{"formula": "tetragonal Ca5 Ge3", "sg": "I4/mcm, no. 140", "xc": "r²SCAN", "remark": "only rough, in a semimetal", "intermediate-to-maximum principal plasma frequency ratio": 1}